compound, case, method, remark, Hf 4f7/2 chemical shift referenced to the substrate's own Hf 4f7/2 line [eV]
amorphous HfO2 with 6.7 OH per nm², "surface Hf atom (bonded to 6 O, and to S of the adsorbate; 3.3 Å below the adsorbate-free surface's top heavy atom) beside intact adsorbed EtSH, coverage 0.84 per nm²", PBEsol ΔSCF on r²SCAN+rVV10 geometries, "its lab check passed, but had no case like this; one small patch, and a learned potential made the glass; less sure for a transition metal in a compound", 0.19